Calculated properties

r²SCAN predicts that an O atom (bonded to 1 In, 1 Ga and 1 Zn; 3.71 Å from the defect) at interstitial H (charge -1; as a hydroxyl; nearest metals Zn at 2.3 Å, Zn at 2.4 Å, In at 2.4 Å, Zn at 2.5 Å and Ga at 3.3 Å) in amorphous multicomponent oxide with In, Ga and Zn cations in a mole ratio of 2:1:2 (remark: such values missed their lab check; a learned potential made the glass; it may ionize in a larger cell; metals trap two of the electrons, and in HSE06 such forms are almost never as stable as charge +1) has a ¹⁷O quadrupolar coupling constant C_Q of 5.71 MHz and an EFG tensor asymmetry of 0.22.
HSE gives the hafnium-chlorine pair (Hf(Zr)–Cl(O)) in monoclinic ZrO2 (charge 0, spin 1/2, on the O site with 3 Zr at a mean 2.09 Å, about C1 symmetry, nucleus: Zr with 7 O at 2.03 to 2.32 Å, 4.02 Å from the atom with the most spin) (remark: not checked against measurements) an e²qQ/h (⁹¹Zr) of -26.9 MHz and an asymmetry parameter of the electric-field-gradient (EFG) tensor of 0.69.
HSE predicts that a phosphorus-on-nitrogen substitution (P(N)) in wurtzite AlN (P6_3mc) (net spin 1 μB at charge +3 and 0 μB at charge +2) (remark: the same atoms are lower as another defect; such energies were too low in their lab check) has a vertical emission energy for radiative electron capture at charge state +3 of 4.46 eV and a vertical hole photoionization energy of the defect in charge state +3 of 1.14 eV.
ωB97M-V//ωB97X-D3(BJ) gives gaseous Cr(OAc)3 (name: tris(acetato)chromium) a weight of Cr-centered 3d orbitals in the vertical-ionization hole orbital of 77 %, a weight of O-centered 2p orbitals in the vertical-ionization hole orbital of 18 %, a contribution from outside the free atoms' occupied shells to the orbital emptied by vertical ionisation of 4 % and an rms radius of the hole orbital for vertical ionization of 1.1 Å.
r2SCAN ΔSCF on r2SCAN+rVV10 geometries gives an O atom (in CO; bonded to C) of reacted Mo(CO)6 (split into C5MoO5 (on N and Si) and CO (on N and Si)) on pristine (0001) facet of β-phase Si3N4 (coverage 0.67 per nm²) (remark: its lab check passed, but had no case like this; the surface is metastable, as it has a lower form; other products may be lower; less sure, as electrons probably drifted into a level that the hole pulls down) a BE(O 1s) relative to E_vac of the surface prior to adsorption (single-line experimental calibration) of 536.65 eV.
HSE06 on r2SCAN geometries predicts that zinc on the aluminum sublattice at the Al-core 30° Shockley partial dislocation in aluminum phosphide (AlP) (F-43m) (Burgers vector 1/6⟨112⟩, line along ⟨110⟩, glide plane (111), core structure: glide set, with its core atoms paired along the line, one defect per 15.5 Å of line) (remark: not checked against measurements; includes the potential of a charged line, which depends on the cell) has a charge transition level ε(+1/-1) at the dislocation core, relative to the bulk VBM of 1.88 eV.
r2SCAN+rVV10 gives an adsorbed 3-atom W cluster on hydroxylated monoclinic-phase HfO2(-111) carrying 2.3 terminal and 2.3 bridging OH per nm² (lowest form found, unreacted with the surface) (remark: this method missed its lab check; rests on an intact structure that is metastable against reacting with the surface) an E_b/n relative to isolated adatoms (positive = attractive) of 2.02 eV, a dissociation energy for loss of one atom as an isolated adatom of 3.43 eV, a formation energy per atom relative to the bulk metal of 3.96 eV and a cluster binding energy per atom with respect to atoms in vacuum (> 0 if bound) of 4.39 eV.
HSE gives C on Si's site next to a vacancy of Si in 4H-SiC (P63mc) (in its lowest form at each charge) (remark: the spin is unsure; its two charges lie on unlike sites or axes; not checked against measurements) a defect level E(0/-1) − E_v, hydrostatic strain with ΔV/V₀ = -1.5% of 1.439 eV, a defect level E(0/-1) − E_v, hydrostatic strain with ΔV/V₀ = +1.5% of 1.455 eV, a thermodynamic transition level ε(0/-1) relative to the valence band maximum under -2% biaxial strain in the (001) plane of 1.352 eV, a thermodynamic transition level ε(0/-1) relative to the valence band maximum under +2% biaxial strain in the (001) plane of 1.375 eV, a Fermi level above E_V at which the stable charge state changes between 0 and -1, for the lowest-energy defect orientation at -1% strain under uniaxial stress along [100] of 1.380 eV and a Fermi level above E_V at which the stable charge state changes between 0 and -1, for the lowest-energy defect orientation at +1% strain under uniaxial stress along [100] of 1.429 eV.
transition-state theory on RPBE//r2SCAN+rVV10 predicts that the reaction F* + H* → HF(g) (recombinative desorption) at an adatom and the nearest rest atom (Ge-F and Sn-H) on otherwise clean 2×2 adatom reconstruction of Ge(111) (1.66 nm² cell) (remark: r2SCAN+rVV10 missed its lab check on barriers) has a log10 of the rate constant in s⁻¹ at 300 °C of 3.8, a log10 of the rate constant in s⁻¹ at 400 °C of 5.2 and a log10 of the rate constant in s⁻¹ at 500 °C of 6.2.
RPBE on r2SCAN geometries predicts that one impact of a neutral 15 eV Ar atom on Mo(110) covered by a half-monolayer O adlayer in threefold hollows, (2×1) periodicity (incident along the normal, aimed at a point 0.1 Å from the highest Mo atom, on a line that passes 1.77 Å from O 1.1 Å above the top and 1.78 Å from O 1.1 Å above the top, slab at 0 K, at the moment of the greatest force on the projectile) (remark: not checked against measurements; one trajectory, not a mean) has a potential energy U, with U = 0 for the slab at rest and the projectile infinitely far away of 11.20 eV.
r²SCAN predicts that a tantalum-on-aluminum substitution (Ta(Al)) in alpha-Al2O3 (R-3c) (net spin 0 μB at charge +2 and 1 μB at charge +1) has a generalised configuration coordinate offset ΔQ between the +2 and +1 charge states of 1.22 amu^½ Å and a maximum atomic displacement between charge states +2 and +1 of 0.11 Å.
RPBE//rev-vdW-DF2 predicts that the elementary step Co(CH2CHCH2)(CO)3* → Co(CH2CHCH2)(CO)2* + CO* on CoSi2(110) with mixed Co/Si termination (remark: an adsorbed state has a lower form, perhaps behind a barrier; DFT didn't follow the whole path; the reactant is unbound in this method, so this means little) has an E_TS − E_IS, with the adsorbed reactant as initial state of 0.37 eV.
PBEsol on r2SCAN geometries gives an extra W atom in organosilicate glass (SiCOH) with two methyl groups to three Si (charge 0, mean over cells) (remark: not checked against measurements; the glass is a bond-switching model; an electronic state is unsure; a saddle is unconfirmed; a lower path may be missing; charge or spin leaves the guest in some cells) a migration energy barrier to a distance of 10 Å, referenced to the lowest site of 5.41 eV.
a mean-field microkinetic model on optB88-vdW//rev-vdW-DF2 (worse than guessing on published processes) predicts that thermal-mode ALD Ir on Ir(100) (precursor: Ir(2,4-pentanedionate)(CO)2, co-reactant: H2O) (doses: 10 Pa for 2 s then 100 Pa for 10 s, with 5 s purges, acac: acetylacetonate) (remark: this model missed its lab check; the model has no sink for the precursor's carbon, so any that stays limits growth; no sign that the precursor is stable) has an ALD process window, max. temperature (50–400 °C scanned) of 400 °C.
r2SCAN+rVV10 predicts that ZrO2 with the monoclinic P21/c structure and dual cation substitution by La (6.25%) and Ta (6.25%) (clamped to the polar phase's (001) plane at +2% biaxial strain, in its own lowest orientation, one quasi-random Zr28La2Ta2O64 cell) (remark: not checked against measurements) has a ΔE vs. polar Pca21 film of -46.4 meV per formula unit.
HSE06+D3(BJ) gives a Se vacancy with added NH near the interface of amorphous HfO2 on monolayer WSe2 (1.6 Å into the monolayer WSe2 from interface 1) (remark: one site in one model; not checked against measurements) a passivation reaction energy (negative if exothermic) exchanging atoms with N2 molecules and H2 molecules (Fermi level at mid-gap of monolayer WSe2) of -3.25 eV and a passivation reaction energy (negative if exothermic) from NH3, releasing H2 (Fermi level at mid-gap of monolayer WSe2) of -2.14 eV.